r²SCAN run on Ta5Au4C3 in P3m1, no. 156, (0001) facet (remark: on the second side of (0001), next to Au) finished: r²SCAN barrier height ΔE‡ for dissociating adsorbed H2O = 1.54 eV, r2SCAN E_act for surface dissociation of H2O (gas-phase initial state) = 1.26 eV, final-state energy for H2O dissociation onto adjacent sites (r2SCAN) = 0.72 eV, energy of the H2O dissociation transition state with the r2SCAN functional = 1.26 eV
r²SCAN+rVV10 run on Nb3F7 in I4/mmm finished: cell volume per atom = 13.8 Å³ per atom
r²SCAN run on InHf2N3 in P-3m1, no. 164 finished: magnetization M = 0.00 μ_B/atom
r²SCAN run on WRu2Ir in P4/mmm, no. 123, (110) facet finished: surface energy = 3.24 J m-2